Calculated properties

[CCSD(T)//ωB97X-D3(BJ)] gaseous MnH, name: manganese monohydride (remark: a ground state's spin is unsure): AEA = 0.81 eV
[r2SCAN on HSE06 geometries] β-gallia (space group C2/m), Be-on-Ga substitution neighboring H in an interstitial position (Be_Ga–H_i), charge +1, spin 1/2, on the Ga site with 4 O at a mean 1.84 Å, about C1 symmetry, nucleus: Ga with 6 O at 1.91 to 2.11 Å, 2.11 Å from the atom with the most spin (remark: the isotropic part lacks core polarization; in a test radical the isotropic part was over 25% off the all-electron value): ⁶⁹Ga isotropic hyperfine coupling = -36.1 MHz, ⁶⁹Ga anisotropic hyperfine parameter b (A∥ = a + 2b) = -0.65 MHz
[PBEsol on r2SCAN geometries] W(001)/orthorhombic Hf0.5Zr0.5O2/W(001) stack, F on O's site (2.1 Å into the orthorhombic Hf0.5Zr0.5O2 from the electrode's outer plane that the polarization points towards; nearest its centre are F at 0.0 Å, Hf at 2.2 Å and W at 2.2 Å) in a stack (remark: atoms' shifts narrowly missed their lab check; one small model of the interface): mean defect-induced chemical shift of the oxygen 1s binding energy (initial state, 2 atoms at 3.1 Å from the defect centre) = 0.01 eV, initial-state contribution to the defect-induced O 1s binding-energy shift of an atom 3.3 Å from the defect's center = 0.05 eV, mean defect-induced chemical shift of the zirconium 3d binding energy (initial state, 2 atoms at 3.4 Å from the defect centre) = 0.05 eV, initial-state contribution to the defect-induced W 4f binding-energy shift of an atom 3.5 Å from the defect's center = 0.00 eV, mean defect-induced chemical shift of the tungsten 4f binding energy (initial state, 2 atoms at 3.9 Å from the defect centre) = -0.01 eV, mean defect-induced chemical shift of the oxygen 1s binding energy (initial state, 2 atoms at 3.9 Å from the defect centre) = 0.06 eV
[HSE06 on r2SCAN geometries] In-Ga-O in the amorphous phase (In:Ga at. ratio 2:1), O atom (bonded to 2 In and 1 Ga; 3.81 Å from the defect) at an O vacancy holding one H (charge +1; as H on metal; the missing O was bonded to 2 In and 1 Ga; nearest metals In at 1.9 Å, Ga at 2.0 Å, In at 2.5 Å, In at 3.4 Å and In at 3.4 Å) (remark: such values missed their lab check; a learned potential made the glass): NQCC C_Q for ¹⁷O = 3.23 MHz